Computed values

Sn3MoS7Te (space group R3m, no. 160) was studied in SevenNet-0 (machine-learned potential), where its formation energy equals -0.42 eV per atom.
Within PET-OMAD-S+D3(BJ) (machine-learned potential), ordered In0.5Al0.5P (space group Pmc21, no. 26) is found to have a formation energy of -0.32 eV per atom.
Within TPSS, Zr2CSe MAX phase (remark: doubtful: it includes the strain energy of another functional's geometry) is found to have a formation energy of -1.38 eV per atom.
ScB3N4 (space group Imm2, no. 44) was studied in r2SCAN (remark: doubtful: it includes the strain energy of another functional's geometry), where its formation energy equals -0.57 eV per atom.
W2MoS9 (space group Cmmm, no. 65) was studied in PBE, where its formation energy equals -0.06 eV per atom.
CuBaO2 (space group Pmma, no. 51) was studied in r2SCAN, where its formation energy equals -1.80 eV per atom.
ScMgKH6 (space group P-6m2, no. 187) was studied in r2SCAN, where its formation energy equals -0.21 eV per atom.
ordered MoS0.75Se0.75Te0.5 (space group P3m1, no. 156) was studied in PBE+D3(BJ), where its formation energy equals -0.67 eV per atom.
Within PBE, Zn4CdMgS6 (space group R3m, no. 160) (remark: doubtful: it includes the strain energy of another functional's geometry) is found to have a formation energy of -0.84 eV per atom.
Within PET-OMat-S (machine-learned potential), Ni3Mo3Ge2Si (space group P-6, no. 174) is found to have a formation energy of -0.26 eV per atom.
Mo2TiWS8 (space group Pmm2, no. 25) was studied in rev-vdW-DF2, where its formation energy equals -1.06 eV per atom.
AuScCl4 (space group C2/m) was studied in LDA (remark: doubtful: it includes the strain energy of another functional's geometry), where its formation energy equals -1.69 eV per atom.